First-principles data

NbTaIrO7 (R3m) by r2SCAN+rVV10 → volume per atom 14.0 Å³/atom
Zn4InP5 (Pnma) by r2SCAN+rVV10 → volume per atom 19.7 Å³/atom
Fe4BaAs4 (P4/mmm) by DFT (PBEsol) → volume per atom 18.4 Å³/atom
RhCa2Si (P21/m) by r2SCAN meta-GGA → volume per atom 25.0 Å³/atom